Simulation summary

crystal & symmetry & theory & remark & enthalpy of formation [eV/atom] \\
\hline
NiRh$_2$YB & P4/mmm & DFT-LDA & - & -0.73 \\
HfTi3P4 & Pm-3m & r2SCAN meta-GGA & - & -1.24 \\
Sn$_3$S$_2$Te & P$\bar{3}$m1 & DFT (PBEsol) & - & -0.39 \\
Co$_3$PdSi$_4$ & R3 & r2SCAN meta-GGA & - & -0.39 \\
PbSr$_4$Te$_4$Se & Cm & DFT (PBEsol) & - & -1.51 \\
ordered Mg$_{0.25}$Cd$_{0.25}$Zn$_{0.5}$Se & P$\bar{4}$2m & BLYP & doubtful: it includes the strain energy of another functional's geometry & -0.91 \\
PbHfS$_3$Te & P3m1 & rev-vdW-DF2 & doubtful: it includes the strain energy of another functional's geometry & -0.87 \\
NiRh$_2$Ta & P4/mmm & optB88-vdW & - & -0.52 \\
InCuAgHf & F$\bar{4}$3m & r2SCAN meta-GGA & - & -0.09 \\
Ni$_2$AgMo & Pmm2 & DFT (PBEsol) & - & 0.23 \\
PbIn$_2$Br$_6$ & R3 & r2SCAN meta-GGA & - & -1.08 \\
Al$_6$Ni$_2$FeMn$_3$ & Cmmm & MACE-MPA-0 (machine-learned potential) & - & -0.42 \\
ordered Cd$_{0.2}$Hg$_{0.8}$S$_{0.4}$Se$_{0.6}$ & R3m & DFT-LDA & doubtful: it includes the strain energy of another functional's geometry & -0.26 \\
Na$_2$KSbSe$_3$S & Cm & r2SCAN meta-GGA & - & -0.96 \\
SnV$_2$TiS$_8$ & P2/m & DFT-LDA & doubtful: it includes the strain energy of another functional's geometry & -0.89 \\
ordered Ti$_2$Ni$_2$InSb$_{0.5}$P$_{0.5}$ & I$\bar{4}$ & HSE06 hybrid DFT & - & -0.59 \\